Computed values

We ran r2SCAN+rVV10 on β-SnSe (space group Cmcm) (+3% biaxial strain in the (001) plane) and found that its lattice constant a is 4.375 angstrom, its cell length b is 12.15 angstrom, its unit-cell parameter c is 4.157 angstrom, its ρ_calc is 5.945 g/cm³, its mean nearest-neighbor separation is 2.706 angstrom and its minimum distance from Se to its nearest neighbors is 2.706 angstrom. In experiments on unstrained SnSe (orthorhombic distorted rock salt, Pnma), the density is 6.18 g/cm³ (300 K).

We ran optPBE-vdW on ZrMoSi (space group I4/mmm, tetragonal) (remark: doubtful: it includes the strain energy of another functional's geometry) and found that its enthalpy of formation is -0.60 eV atom⁻¹.

We ran r2SCAN+rVV10 on V2TeSe6 (space group C2/m, monoclinic) and found that its mean density of states in a window of roughly ±0.2 eV centred on E_F is 0.435 states/eV per atom, its spin polarisation in the vicinity of the Fermi level is 64.12 % and its maximum local spin moment is 1.508 μB.

We ran r2SCAN meta-GGA on Sr2GaP2O8F2 (space group P21/c, monoclinic) (+1.5% biaxial strain in the (001) plane) and found that its E_strain is 2.644 meV/atom and its average in-plane stress (tensile positive) is 2.159 GPa.